r2SCAN predicts that an O atom (bonded to 3 Ga; 2.49 Å from the defect) at interstitial H (charge -1; as a hydroxyl; nearest metals Ga at 2.5 Å, Ga at 2.5 Å, Ga at 2.7 Å, Ga at 2.9 Å and Ga at 3.1 Å) in amorphous Ga2O3 (remark: not checked against measurements; a learned potential made the glass; metals trap two of the electrons; without the cell's charged background, about 0.2 eV higher per unit of positive charge; with the core hole its sign may differ) has an O 1s binding energy shift in the initial-state approximation, relative to the O mean in the pristine film of -0.28 eV and an O 1s binding energy shift without final-state effects, relative to the same atom in the absence of the defect of 0.19 eV.

r2SCAN predicts that an O atom (bonded to 1 In and 2 Ga; 2.64 Å from the defect) at an O vacancy with one H 2.4 Å away (charge -1; as H on metal; the missing O was bonded to 1 In, 1 Ga and 2 Zn; the metals nearest to the vacant site are In at 1.7 Å, In at 1.9 Å, Ga at 2.5 Å, In at 2.5 Å and In at 3.4 Å) in amorphous In-Ga-Zn oxide (In:Ga:Zn = 3:2:1) (remark: not checked against measurements; a learned potential made the glass; it may ionize in a larger cell; metals trap two of the electrons, and in HSE06 such forms are almost never as stable as charge +1; without the cell's charged background, about 0.2 eV higher per unit of positive charge; with the core hole its sign may differ) has an O 1s binding energy shift in the initial-state approximation, relative to the O mean in the pristine film of 0.25 eV and an O 1s binding energy shift without final-state effects, relative to the same atom in the absence of the defect of 0.19 eV.

r2SCAN gives an O atom (bonded to 4 In; 3.42 Å from the defect) at interstitial H (charge +1; as a hydroxyl; nearest metals In at 2.4 Å, In at 2.7 Å, In at 2.8 Å, In at 2.9 Å and In at 3.7 Å) in glassy In₂O₃ (remark: not checked against measurements; a learned potential made the glass; without the cell's charged background, about 0.2 eV higher per unit of positive charge; with the core hole its sign may differ) an O 1s binding energy shift in the initial-state approximation, relative to the O mean in the pristine film of 0.42 eV and an O 1s binding energy shift without final-state effects, relative to the same atom in the absence of the defect of 0.06 eV.

r2SCAN predicts that an O atom (neighbours Ga at 1.87 Å (which has 4 O), Zn at 1.91 Å (4 O), Zn at 2.02 Å (5 O); 2.56 Å from the defect) at an O vacancy with one H 2.5 Å away (charge -1; as H on metal; the missing O was bonded to 1 Ga and 3 Zn; the metals nearest to the vacant site are Ga at 1.6 Å, Zn at 1.6 Å, Zn at 1.7 Å, Zn at 2.5 Å and Ga at 3.2 Å) in amorphous Ga-Zn oxide (Ga:Zn = 1:5) (remark: not checked against measurements; a learned potential made the glass; metals trap two of the electrons, and in HSE06 such forms are almost never as stable as charge +1; without the cell's charged background, about 0.2 eV higher per unit of positive charge; with the core hole its sign may differ) has an O 1s binding energy shift in the initial-state approximation, relative to the O mean in the pristine film of -1.12 eV and an O 1s binding energy shift without final-state effects, relative to the same atom in the absence of the defect of -0.96 eV.

r2SCAN gives an O atom (neighbours Zn at 1.99 Å (which has 4 O), Zn at 2.01 Å (3 O), In at 2.10 Å (4 O), Zn at 2.32 Å (4 O); 2.94 Å from the defect) at interstitial H (charge -1; as H on metal; nearest metals Zn at 1.6 Å, In at 2.0 Å, In at 2.7 Å, Zn at 2.7 Å and Zn at 2.8 Å) in amorphous In-Zn mixed oxide with a molar In-to-Zn ratio of 1:1 (remark: not checked against measurements; a learned potential made the glass; usually not the lowest form at this charge; includes a lasting rearrangement of the glass; without the cell's charged background, about 0.2 eV higher per unit of positive charge; with the core hole its sign may differ) an O 1s binding energy shift in the initial-state approximation, relative to the O mean in the pristine film of 0.31 eV and an O 1s binding energy shift without final-state effects, relative to the same atom in the absence of the defect of 0.70 eV.

r2SCAN predicts that an O atom (bonded to 1 In and 2 Ga; 3.37 Å from the defect) at an O vacancy holding two H (charge 0; as two H on metals; the missing O was bonded to 3 Ga; nearest metals Ga at 2.0 Å, Ga at 2.1 Å, Ga at 2.5 Å, Ga at 3.4 Å and In at 3.5 Å) in amorphous In-Ga mixed oxide with a molar In-to-Ga ratio of 1:5 (remark: not checked against measurements; a learned potential made the glass; with the core hole its sign may differ) has an O 1s binding energy shift in the initial-state approximation, relative to the O mean in the pristine film of 0.29 eV and an O 1s binding energy shift without final-state effects, relative to the same atom in the absence of the defect of 0.03 eV.

r2SCAN gives an O atom (bonded to 3 Ga; 2.97 Å from the defect) at an O vacancy (charge 0; the missing O was bonded to 2 In and 2 Ga; nearest metals Ga at 1.6 Å, In at 2.0 Å, In at 2.2 Å, Ga at 2.2 Å and Zn at 3.5 Å) in amorphous In-Ga-Zn oxide (In:Ga:Zn = 2:3:1) (remark: not checked against measurements; a learned potential made the glass; with the core hole its sign may differ) an O 1s binding energy shift in the initial-state approximation, relative to the O mean in the pristine film of -0.80 eV and an O 1s binding energy shift without final-state effects, relative to the same atom in the absence of the defect of 0.11 eV.

r2SCAN gives an O atom (neighbours In at 2.07 Å (which has 5 O), In at 2.08 Å (5 O), In at 2.11 Å (5 O); 2.34 Å from the defect) at interstitial H (charge -1; as H on metal; nearest metals In at 1.8 Å, In at 2.1 Å, In at 2.3 Å, In at 2.8 Å and In at 3.5 Å) in amorphous In-Ga mixed oxide with a molar In-to-Ga ratio of 3:1 (remark: not checked against measurements; a learned potential made the glass; usually not the lowest form at this charge; without the cell's charged background, about 0.2 eV higher per unit of positive charge; with the core hole its sign may differ) an O 1s binding energy shift in the initial-state approximation, relative to the O mean in the pristine film of -0.06 eV and an O 1s binding energy shift without final-state effects, relative to the same atom in the absence of the defect of -0.56 eV.

r2SCAN gives an O atom (bonded to 3 In and 1 Ga; 3.63 Å from the defect) at interstitial H (charge -1; as H on metal; nearest metals Zn at 1.6 Å, Ga at 1.7 Å, Zn at 3.0 Å, Ga at 3.2 Å and In at 3.3 Å) in a-InGaZnO₄ (cooling rate 3 K/ps) (remark: not checked against measurements; a learned potential made the glass; usually not the lowest form at this charge; without the cell's charged background, about 0.2 eV higher per unit of positive charge; with the core hole its sign may differ) an O 1s binding energy shift in the initial-state approximation, relative to the O mean in the pristine film of 0.33 eV and an O 1s binding energy shift without final-state effects, relative to the same atom in the absence of the defect of -0.15 eV.

r2SCAN gives an O atom (bonded to 1 In and 3 Ga; 3.35 Å from the defect) at an O vacancy (charge 0; the missing O was bonded to 1 In and 2 Ga; nearest metals Ga at 1.8 Å, In at 1.8 Å, Ga at 2.6 Å, Ga at 3.3 Å and Ga at 3.3 Å) in amorphous In-Ga-Zn oxide (In:Ga:Zn = 1:4:1) (remark: not checked against measurements; a learned potential made the glass; with the core hole its sign may differ) an O 1s binding energy shift in the initial-state approximation, relative to the O mean in the pristine film of 0.42 eV and an O 1s binding energy shift without final-state effects, relative to the same atom in the absence of the defect of -0.08 eV.

r2SCAN predicts that an O atom (bonded to 2 Ga and 1 Zn; 2.91 Å from the defect) at interstitial H (charge -1; as a hydroxyl; nearest metals Zn at 2.2 Å, Ga at 2.6 Å, Ga at 2.7 Å, Ga at 2.8 Å and Ga at 2.9 Å) in amorphous Ga-Zn mixed oxide with a molar Ga-to-Zn ratio of 5:1 (remark: not checked against measurements; a learned potential made the glass; metals trap two of the electrons; includes a lasting rearrangement of the glass; without the cell's charged background, about 0.2 eV higher per unit of positive charge; with the core hole its sign may differ) has an O 1s binding energy shift in the initial-state approximation, relative to the O mean in the pristine film of -0.10 eV and an O 1s binding energy shift without final-state effects, relative to the same atom in the absence of the defect of 0.03 eV.

r2SCAN gives an O atom (bonded to 3 In and 1 Ga; 3.92 Å from the defect) at interstitial H (charge -1; as a hydroxyl; nearest metals Ga at 2.5 Å, In at 2.6 Å, In at 2.7 Å, Ga at 2.8 Å and In at 3.5 Å) in amorphous In-Ga mixed oxide with a molar In-to-Ga ratio of 2:1 (remark: not checked against measurements; a learned potential made the glass; it may ionize in a larger cell; metals trap two of the electrons, and in HSE06 such forms are almost never as stable as charge +1; without the cell's charged background, about 0.2 eV higher per unit of positive charge; with the core hole its sign may differ) an O 1s binding energy shift in the initial-state approximation, relative to the O mean in the pristine film of -0.11 eV and an O 1s binding energy shift without final-state effects, relative to the same atom in the absence of the defect of -0.18 eV.

r2SCAN gives an O atom (bonded to 2 In and 2 Zn; 2.93 Å from the defect) at an O vacancy (charge +2; the missing O was bonded to 3 In and 1 Zn; nearest metals Zn at 2.4 Å, In at 2.4 Å, In at 2.5 Å, In at 2.7 Å and In at 2.9 Å) in amorphous indium gallium zinc oxide with an atomic ratio of In:Ga:Zn = 1:3:6 (remark: not checked against measurements; a learned potential made the glass; includes a lasting rearrangement of the glass; without the cell's charged background, about 0.2 eV higher per unit of positive charge; with the core hole its sign may differ) an O 1s binding energy shift in the initial-state approximation, relative to the O mean in the pristine film of 0.66 eV and an O 1s binding energy shift without final-state effects, relative to the same atom in the absence of the defect of 0.23 eV.

r2SCAN predicts that an O atom (bonded to 3 In and 1 Zn; 3.72 Å from the defect) at interstitial H (charge +1; as a hydroxyl; nearest metals Zn at 2.4 Å, In at 2.5 Å, Zn at 2.5 Å, In at 2.9 Å and Zn at 3.1 Å) in amorphous In-Zn mixed oxide with a molar In-to-Zn ratio of 2:1 (remark: not checked against measurements; a learned potential made the glass; without the cell's charged background, about 0.2 eV higher per unit of positive charge; with the core hole its sign may differ) has an O 1s binding energy shift in the initial-state approximation, relative to the O mean in the pristine film of 0.12 eV and an O 1s binding energy shift without final-state effects, relative to the same atom in the absence of the defect of 0.04 eV.

r2SCAN gives an O atom (bonded to 2 Ga and 1 Zn; 3.82 Å from the defect) at an O vacancy holding two H (charge +2; as one H on metal and a hydroxyl; the missing O was bonded to 2 Ga and 1 Zn; nearest metals Ga at 1.7 Å, Zn at 2.0 Å, Ga at 2.5 Å, Zn at 2.9 Å and Ga at 3.1 Å) in amorphous Ga-Zn oxide (Ga:Zn = 2:1) (remark: not checked against measurements; a learned potential made the glass; includes a lasting rearrangement of the glass; without the cell's charged background, about 0.2 eV higher per unit of positive charge; with the core hole its sign may differ) an O 1s binding energy shift in the initial-state approximation, relative to the O mean in the pristine film of 0.24 eV and an O 1s binding energy shift without final-state effects, relative to the same atom in the absence of the defect of 0.00 eV.

r2SCAN predicts that an O atom (bonded to 1 In and 2 Ga; 3.96 Å from the defect) at an O vacancy (charge +2; the missing O was bonded to 3 In; nearest metals In at 2.7 Å, In at 2.7 Å, Ga at 2.8 Å, In at 2.9 Å and In at 3.2 Å) in amorphous In-Ga mixed oxide with a molar In-to-Ga ratio of 1:1 (remark: not checked against measurements; a learned potential made the glass; without the cell's charged background, about 0.2 eV higher per unit of positive charge; with the core hole its sign may differ) has an O 1s binding energy shift in the initial-state approximation, relative to the O mean in the pristine film of 0.25 eV and an O 1s binding energy shift without final-state effects, relative to the same atom in the absence of the defect of 0.14 eV.

r2SCAN gives an O atom (bonded to 3 In and 1 Ga; 3.95 Å from the defect) at an O vacancy holding two H (charge 0; as two H on metals; the missing O was bonded to 2 In and 1 Ga; nearest metals In at 1.8 Å, Ga at 2.0 Å, In at 2.9 Å, Zn at 3.1 Å and In at 3.3 Å) in amorphous indium gallium zinc oxide with an atomic ratio of In:Ga:Zn = 3:1:1 (remark: not checked against measurements; a learned potential made the glass; includes a lasting rearrangement of the glass; with the core hole its sign may differ) an O 1s binding energy shift in the initial-state approximation, relative to the O mean in the pristine film of 0.68 eV and an O 1s binding energy shift without final-state effects, relative to the same atom in the absence of the defect of 0.17 eV.

r2SCAN predicts that an O atom (bonded to 2 Ga and 1 Zn; 3.64 Å from the defect) at an O vacancy (charge +2; the missing O was bonded to 1 Ga and 3 Zn; nearest metals Zn at 1.7 Å, Zn at 2.4 Å, Ga at 2.4 Å, Zn at 3.0 Å and Ga at 3.3 Å) in amorphous indium gallium zinc oxide with an atomic ratio of In:Ga:Zn = 1:1:2 (remark: not checked against measurements; a learned potential made the glass; includes a lasting rearrangement of the glass; without the cell's charged background, about 0.2 eV higher per unit of positive charge; with the core hole its sign may differ) has an O 1s binding energy shift in the initial-state approximation, relative to the O mean in the pristine film of -0.17 eV and an O 1s binding energy shift without final-state effects, relative to the same atom in the absence of the defect of -0.07 eV.

r2SCAN predicts that an O atom (neighbours Ga at 1.84 Å (which has 4 O), Zn at 1.92 Å (4 O), Zn at 2.04 Å (4 O), Zn at 2.39 Å (4 O); 2.91 Å from the defect) at an O vacancy holding one H (charge -1; as H on metal; the missing O was bonded to 1 In, 1 Ga and 1 Zn; nearest metals Ga at 1.5 Å, Zn at 1.9 Å, In at 2.0 Å, Zn at 3.4 Å and Zn at 3.7 Å) in amorphous In-Ga-Zn oxide (In:Ga:Zn = 2:1:2) (remark: not checked against measurements; a learned potential made the glass; it may ionize in a larger cell; metals trap two of the electrons, and in HSE06 such forms are almost never as stable as charge +1; without the cell's charged background, about 0.2 eV higher per unit of positive charge; with the core hole its sign may differ) has an O 1s binding energy shift in the initial-state approximation, relative to the O mean in the pristine film of 0.37 eV and an O 1s binding energy shift without final-state effects, relative to the same atom in the absence of the defect of 0.52 eV.

r2SCAN gives an O atom (bonded to 4 Zn; 3.14 Å from the defect) at an O vacancy with one H 4.2 Å away (charge -1; as H on metal; the missing O was bonded to 4 Zn; the metals nearest to the vacant site are Zn at 1.5 Å, Zn at 1.7 Å, In at 2.1 Å, Zn at 2.7 Å and Zn at 3.3 Å) in amorphous indium gallium zinc oxide with an atomic ratio of In:Ga:Zn = 1:1:4 (remark: not checked against measurements; a learned potential made the glass; it may ionize in a larger cell; metals trap two of the electrons, and in HSE06 such forms are almost never as stable as charge +1; without the cell's charged background, about 0.2 eV higher per unit of positive charge; with the core hole its sign may differ) an O 1s binding energy shift in the initial-state approximation, relative to the O mean in the pristine film of 0.09 eV and an O 1s binding energy shift without final-state effects, relative to the same atom in the absence of the defect of -0.01 eV.

r2SCAN gives an O atom (neighbours Zn at 1.91 Å (which has 4 O), Zn at 1.92 Å (4 O), Zn at 1.95 Å (3 O), Zn at 2.01 Å (4 O); 2.63 Å from the defect) at an O vacancy holding one H (charge +1; as H on metal; the missing O was bonded to 4 Zn; nearest metals Zn at 1.9 Å, Zn at 2.0 Å, Zn at 2.0 Å, Zn at 2.6 Å and In at 3.0 Å) in amorphous In-Zn oxide (In:Zn = 1:5) (remark: not checked against measurements; a learned potential made the glass; without the cell's charged background, about 0.2 eV higher per unit of positive charge; with the core hole its sign may differ) an O 1s binding energy shift in the initial-state approximation, relative to the O mean in the pristine film of 0.23 eV and an O 1s binding energy shift without final-state effects, relative to the same atom in the absence of the defect of 0.40 eV.

r2SCAN predicts that an O atom (bonded to 2 In and 2 Zn; 3.67 Å from the defect) at interstitial H (charge +1; as a hydroxyl; nearest metals Zn at 2.4 Å, Zn at 2.5 Å, In at 2.6 Å, In at 2.7 Å and In at 2.7 Å) in amorphous In-Zn mixed oxide with a molar In-to-Zn ratio of 1:3 (remark: not checked against measurements; a learned potential made the glass; without the cell's charged background, about 0.2 eV higher per unit of positive charge; with the core hole its sign may differ) has an O 1s binding energy shift in the initial-state approximation, relative to the O mean in the pristine film of 0.06 eV and an O 1s binding energy shift without final-state effects, relative to the same atom in the absence of the defect of 0.34 eV.

r2SCAN gives an O atom (bonded to 1 Ga and 3 Zn; 3.87 Å from the defect) at interstitial H (charge +1; as a hydroxyl; nearest metals Ga at 2.4 Å, Zn at 2.7 Å, Ga at 2.8 Å, Zn at 2.8 Å and Ga at 3.4 Å) in amorphous Ga-Zn mixed oxide with a molar Ga-to-Zn ratio of 1:1 (remark: not checked against measurements; a learned potential made the glass; without the cell's charged background, about 0.2 eV higher per unit of positive charge; with the core hole its sign may differ) an O 1s binding energy shift in the initial-state approximation, relative to the O mean in the pristine film of -0.58 eV and an O 1s binding energy shift without final-state effects, relative to the same atom in the absence of the defect of 0.01 eV.

r2SCAN predicts that an O atom (bonded to 1 In and 2 Ga; 3.11 Å from the defect) at an O vacancy (charge 0; the missing O was bonded to 1 In and 2 Ga; nearest metals Ga at 1.5 Å, In at 1.5 Å, Ga at 2.5 Å, Ga at 3.3 Å and In at 3.4 Å) in amorphous In-Ga mixed oxide with a molar In-to-Ga ratio of 1:2 (remark: not checked against measurements; a learned potential made the glass; with the core hole its sign may differ) has an O 1s binding energy shift in the initial-state approximation, relative to the O mean in the pristine film of 0.25 eV and an O 1s binding energy shift without final-state effects, relative to the same atom in the absence of the defect of -0.27 eV.

r2SCAN gives an O atom (bonded to 4 In; to 3 In without the defect; 3.42 Å from the defect) at interstitial H (charge -1; as a hydroxyl; nearest metals Zn at 2.4 Å, In at 2.6 Å, In at 2.6 Å, In at 2.7 Å and In at 2.9 Å) in amorphous In-Zn mixed oxide with a molar In-to-Zn ratio of 5:1 (remark: not checked against measurements; a learned potential made the glass; metals trap two of the electrons, and in HSE06 such forms are almost never as stable as charge +1; includes a lasting rearrangement of the glass; without the cell's charged background, about 0.2 eV higher per unit of positive charge; with the core hole its sign may differ) an O 1s binding energy shift in the initial-state approximation, relative to the O mean in the pristine film of 0.17 eV and an O 1s binding energy shift without final-state effects, relative to the same atom in the absence of the defect of -0.04 eV.

r2SCAN gives an O atom (bonded to 4 Zn; 3.16 Å from the defect) at an O vacancy holding one H (charge -1; as H on metal; the missing O was bonded to 4 Zn; nearest metals Zn at 1.8 Å, Zn at 1.8 Å, Zn at 2.0 Å, Zn at 2.2 Å and Ga at 3.1 Å) in amorphous Ga-Zn mixed oxide with a molar Ga-to-Zn ratio of 1:2 (remark: not checked against measurements; a learned potential made the glass; it may ionize in a larger cell; metals trap two of the electrons, and in HSE06 such forms are almost never as stable as charge +1; without the cell's charged background, about 0.2 eV higher per unit of positive charge; with the core hole its sign may differ) an O 1s binding energy shift in the initial-state approximation, relative to the O mean in the pristine film of 0.15 eV and an O 1s binding energy shift without final-state effects, relative to the same atom in the absence of the defect of -0.01 eV.

r2SCAN predicts that an O atom (bonded to 2 In and 1 Ga; 1.87 Å from the defect) at interstitial H (charge +1; as a hydroxyl; nearest metals Ga at 2.3 Å, In at 2.6 Å, In at 2.8 Å, Ga at 3.1 Å and In at 3.2 Å) in amorphous indium gallium zinc oxide with an atomic ratio of In:Ga:Zn = 2:1:1 (remark: not checked against measurements; a learned potential made the glass; includes a lasting rearrangement of the glass; without the cell's charged background, about 0.2 eV higher per unit of positive charge; with the core hole its sign may differ) has an O 1s binding energy shift in the initial-state approximation, relative to the O mean in the pristine film of 0.03 eV and an O 1s binding energy shift without final-state effects, relative to the same atom in the absence of the defect of 0.15 eV.

r2SCAN predicts that an O atom (bonded to 2 In and 1 Ga; 3.39 Å from the defect) at an O vacancy with one H 2.5 Å away (charge -1; as H on metal; the missing O was bonded to 3 In and 1 Zn; the metals nearest to the vacant site are In at 1.6 Å, In at 1.8 Å, Zn at 2.7 Å, In at 2.7 Å and In at 3.3 Å) in amorphous indium gallium zinc oxide with an atomic ratio of In:Ga:Zn = 5:1:3 (remark: not checked against measurements; a learned potential made the glass; metals trap two of the electrons, and in HSE06 such forms are almost never as stable as charge +1; without the cell's charged background, about 0.2 eV higher per unit of positive charge; with the core hole its sign may differ) has an O 1s binding energy shift in the initial-state approximation, relative to the O mean in the pristine film of -0.29 eV and an O 1s binding energy shift without final-state effects, relative to the same atom in the absence of the defect of -0.18 eV.